Compound; System; Method; Mean Bader charge of V [e]; Mean Bader charge of Zr [e]; Mean Bader charge of O [e]; Mean Bader charge of N [e]
tetragonal (P42/nmc) ZrO2 with V on 6.25% of the cation sites and N on 3.12% of the anion sites; stress-free, one quasi-random Zr30V2O62N2 cell; r²SCAN+rVV10; 2.23; 2.69; -1.33; -1.35